monoclinic LaY2ScO6(010) surface (Cm), 3.7 Å thick film
functional: HSE06
mean nearest-neighbour (NN) spacing: 2.096 Å
slab thickness between the outermost nuclei: 2.821 Å
min. internuclear distance: 1.935 Å

tetragonal Zr4MnRh3(110) surface (P4/mmm), 11.4 Å thick film
functional: r²SCAN
mean nearest-neighbour (NN) spacing: 2.725 Å
slab thickness between the outermost nuclei: 9.586 Å
min. internuclear distance: 2.621 Å

rhombohedral BiSbTe3 (R3m), two-dimensional crystal, 3 layers thick
functional: r²SCAN+D3(BJ)
mean nearest-neighbour (NN) spacing: 3.057 Å
out-of-plane distance between the outermost atoms: 28.29 Å
mean interlayer spacing ⟨d⟩: 10.42 Å

orthorhombic LaPt2Ge(110) surface (Pnma), 7.7 Å thick film
functional: r²SCAN
mean nearest-neighbour (NN) spacing: 2.588 Å
slab thickness between the outermost nuclei: 6.027 Å
min. internuclear distance: 2.460 Å

tetragonal SrCd2Ge2(100) surface (I4/mmm), 6.7 Å thick film
functional: r²SCAN
mean nearest-neighbour (NN) spacing: 2.789 Å
slab thickness between the outermost nuclei: 4.903 Å
min. internuclear distance: 2.461 Å

tetragonal TiTaWRu(110) surface (P4mm), 13.3 Å thick film
functional: r²SCAN
mean nearest-neighbour (NN) spacing: 2.672 Å
slab thickness between the outermost nuclei: 11.10 Å
min. internuclear distance: 2.592 Å

trigonal HgSbP(11-20) surface (P3m1), 5.8 Å thick film
functional: GGA-PBEsol
mean nearest-neighbour (NN) spacing: 2.670 Å
slab thickness between the outermost nuclei: 5.680 Å
min. internuclear distance: 2.529 Å

orthorhombic La2WN4(001) surface (Fddd), 16.4 Å thick film
functional: HSE06
mean nearest-neighbour (NN) spacing: 2.026 Å
slab thickness between the outermost nuclei: 14.77 Å
min. internuclear distance: 1.855 Å

tetragonal Ag2CdSiS4(100) surface (I-42m), 8.3 Å thick film
functional: r²SCAN
mean nearest-neighbour (NN) spacing: 2.245 Å
slab thickness between the outermost nuclei: 8.589 Å
min. internuclear distance: 2.087 Å

trigonal Hf2ZrTiN4(11-20) surface (P3m1), 6.2 Å thick film
functional: r²SCAN
mean nearest-neighbour (NN) spacing: 2.077 Å
slab thickness between the outermost nuclei: 4.689 Å
min. internuclear distance: 1.959 Å

tetragonal PtCu3(100) surface (I4/mmm), 3.7 Å thick film
functional: r²SCAN
mean nearest-neighbour (NN) spacing: 2.517 Å
slab thickness between the outermost nuclei: 1.985 Å
min. internuclear distance: 2.516 Å

monoclinic Co5Pt2(001) surface (C2/m), 11.4 Å thick film
functional: r²SCAN
mean nearest-neighbour (NN) spacing: 2.467 Å
slab thickness between the outermost nuclei: 10.14 Å
min. internuclear distance: 2.361 Å

monoclinic Y2NiF8(110) surface (C2/m), 16.5 Å thick film
functional: HSE06
mean nearest-neighbour (NN) spacing: 2.049 Å
slab thickness between the outermost nuclei: 16.32 Å
min. internuclear distance: 1.913 Å

HfZrV2S8 (C2/m), sheet, 1 layer
functional: r²SCAN+D3(BJ)
mean nearest-neighbour (NN) spacing: 2.428 Å
out-of-plane distance between the outermost atoms: 2.935 Å
lattice parameter a: 6.963 Å
unit cell dimension b: 12.03 Å

HfTi3C2As2 (P3m1), (11-20) surface, 8.0 Å film
functional: r²SCAN
mean nearest-neighbour (NN) spacing: 2.212 Å
slab thickness between the outermost nuclei: 7.326 Å
min. internuclear distance: 2.048 Å

SnZrBr6 (R-3), (11-20) surface, 10.2 Å film
functional: r²SCAN
mean nearest-neighbour (NN) spacing: 2.595 Å
slab thickness between the outermost nuclei: 10.40 Å
min. internuclear distance: 2.512 Å

tetragonal FeCu2Al4(101) surface (I4/mmm), 7.6 Å thick film
functional: r²SCAN
mean nearest-neighbour (NN) spacing: 2.426 Å
slab thickness between the outermost nuclei: 6.541 Å
min. internuclear distance: 2.400 Å

CaIn2Ir4Sn4, (001) film, about 14 Å thick (on the ordered crystal's own axes), with Si for the outermost Sn
functional: GGA-PBEsol
mean nearest-neighbour (NN) spacing: 2.572 Å
out-of-plane distance between the outermost atoms: 12.88 Å
distance from a substituted site to the nearest host atom in the film: 2.365 Å

rhombohedral NiCuSn6(10-10) surface (R-3), 8.9 Å thick film
functional: GGA-PBEsol
mean nearest-neighbour (NN) spacing: 2.586 Å
slab thickness between the outermost nuclei: 7.388 Å
min. internuclear distance: 2.510 Å

tetragonal Zr2Ni2Ag(101) surface (P4/mbm), 8.9 Å thick film
functional: r²SCAN
mean nearest-neighbour (NN) spacing: 2.555 Å
slab thickness between the outermost nuclei: 8.005 Å
min. internuclear distance: 2.448 Å

CaLa2P, thin (11-20)-oriented layer, roughly 8 angstroms thick, using the ordered phase's crystallographic axes, outermost calcium atoms replaced by barium
functional: GGA-PBEsol
mean nearest-neighbour (NN) spacing: 3.075 Å
out-of-plane distance between the outermost atoms: 6.402 Å
distance from a substituted site to the nearest host atom in the film: 4.088 Å

cubic Cs2NaAlF6 (Fm-3m), (110) surface, 12.1 Å film
functional: HSE06
mean nearest-neighbour (NN) spacing: 2.093 Å
slab thickness between the outermost nuclei: 11.46 Å
min. internuclear distance: 1.765 Å

rhombohedral OsTlO3(10-11) surface (R-3), 9.0 Å thick film
functional: r²SCAN
mean nearest-neighbour (NN) spacing: 2.020 Å
slab thickness between the outermost nuclei: 9.417 Å
min. internuclear distance: 1.757 Å

monoclinic In2Al3P4Sb(010) surface (Cm), 4.1 Å thick film
functional: HSE06
mean nearest-neighbour (NN) spacing: 2.368 Å
slab thickness between the outermost nuclei: 3.777 Å
min. internuclear distance: 2.284 Å

monoclinic Fe2Pt2Pd5(100) surface (C2/m), 8.2 Å thick film
functional: GGA-PBEsol
mean nearest-neighbour (NN) spacing: 2.625 Å
slab thickness between the outermost nuclei: 6.826 Å
min. internuclear distance: 2.595 Å

monoclinic Au8In(100) surface (C2/m), 12.9 Å thick film
functional: GGA-PBEsol
mean nearest-neighbour (NN) spacing: 2.817 Å
slab thickness between the outermost nuclei: 11.26 Å
min. internuclear distance: 2.776 Å

Ca2AsI (R-3m), (11-20) surface, 10.8 Å film
functional: HSE06
mean nearest-neighbour (NN) spacing: 2.958 Å
slab thickness between the outermost nuclei: 8.854 Å
min. internuclear distance: 2.788 Å

CsCl-type potassium fluoride(110) surface, 13.5 Å thick film
functional: HSE06
mean nearest-neighbour (NN) spacing: 2.765 Å
slab thickness between the outermost nuclei: 11.36 Å
min. internuclear distance: 2.745 Å

rhombohedral CdAlSbS(11-20) surface (R3m), 4.3 Å thick film
functional: HSE06
mean nearest-neighbour (NN) spacing: 2.391 Å
slab thickness between the outermost nuclei: 2.973 Å
min. internuclear distance: 2.228 Å

monoclinic Ta4CS5(100) surface (C2/m), 21.9 Å thick film
functional: r²SCAN
mean nearest-neighbour (NN) spacing: 2.314 Å
slab thickness between the outermost nuclei: 19.95 Å
min. internuclear distance: 2.059 Å

tetragonal ordered Ga0.5Al0.5Sb(110) surface (I-42d), 17.4 Å thick film
functional: HSE06
mean nearest-neighbour (NN) spacing: 2.653 Å
slab thickness between the outermost nuclei: 15.78 Å
min. internuclear distance: 2.631 Å

monoclinic BaSI(010) surface (C2/m), 12.7 Å thick film
functional: HSE06
mean nearest-neighbour (NN) spacing: 2.885 Å
slab thickness between the outermost nuclei: 10.93 Å
min. internuclear distance: 2.097 Å